DFT results

Calculations on the gas-phase reaction SiCl2I2 → SiCl2 + I2 with CCSD(T)//PBE0-D3(BJ) (remark: the same calculation in ωB97M-V missed its lab check on main-group barriers) yield an enthalpy of activation at 298 K for a single step of 322.9 kJ mol⁻¹.
Calculations on the gas-phase abstraction reaction of H atoms with Pt(CH₃)₂(CO)₂ to give Pt(CH₂)(CH₃)(CO)₂ and H₂ with PBE0-D3(BJ)//ωB97X-D3(BJ) (remark: the same calculation in ωB97M-V missed its lab check on activation energies) yield an activation enthalpy at 298 K relative to the separated reactants on the doublet surface of 15.8 kJ mol⁻¹.
With r²SCAN-D4//PBE0-D3(BJ), we obtain for the gas-phase reaction Cu(OiPr) → CuH + Me2CO (remark: not checked against measurements) a ΔH‡ (298 K), one step of 95.6 kJ mol⁻¹.
Calculations on the gas-phase formation of SiHCl(CH₃)₂ and Al(CH₃)Cl₂ from SiH(CH₃)₃ and AlCl₃ via ligand exchange with PBE0-D3(BJ)//ωB97X-D3(BJ) (remark: not checked against measurements) yield a Δ‡H at 298 K (singlet PES, referenced to separated reactants) of 96.3 kJ mol⁻¹.
With PW6B95-D3(BJ)//ωB97X-D3(BJ), we obtain for the gas-phase reaction SiCl(CH3)3 + cyclo[CH2SiH2CH2SiH2] → Si(CH3)3(CH2SiH2CH2SiH2Cl) (second reactant: a molecular model of a carbosilane ring of two Si; surface modeled: a low-k organosilicate) (remark: not checked against measurements; another of the model's groups binds in the highest saddle, which may lie too low) a Δ‡H at 298 K (singlet PES, referenced to separated reactants) of 182.5 kJ mol⁻¹.
With ωB97M(2)//PBE0-D3(BJ), we obtain for the gas-phase reaction AlH2(dmap) → AlH(CH3N(CH2)CH2CH(CH3)O) + H2 (dmap: 1-dimethylamino-2-propoxide) (remark: the same calculation in ωB97M-V missed its lab check on main-group barriers) an enthalpy of activation at 298 K for a single step of 234.0 kJ mol⁻¹.
Calculations on the gas-phase reaction RhF3 + NH3 → RhF2(NH2) + HF with ωB97M-V (remark: not checked against measurements; the saddle lies below the separated products; unsure, as CCSD(T) disagrees; the reactants first form a complex; the barrier from the reactants' complex may be much higher) yield a ΔH^‡ at 298 K for one step, referenced to isolated reactants of -65.4 kJ mol⁻¹, a one-step Gibbs free energy barrier at 298 K and 1 bar relative to the separated reactants of -20 kJ mol⁻¹, a one-step Gibbs free energy barrier at 500 K and 1 bar relative to the separated reactants of 12 kJ mol⁻¹, a one-step Gibbs free energy barrier at 700 K and 1 bar relative to the separated reactants of 43 kJ mol⁻¹ and an entropy of activation at 298 K and 1 bar (elementary step, from separated reactants) of -154 J/(mol K).
With r²SCAN-D4//ωB97X-D3(BJ), we obtain for the gas-phase formation of AlH(C₂H₅)₂ and CH₃CH₂SiH₂SiH₃ from Al(C₂H₅)₃ and Si₂H₆ via ligand exchange (remark: not checked against measurements) a Δ‡H at 298 K (singlet PES, referenced to separated reactants) of 67.4 kJ mol⁻¹.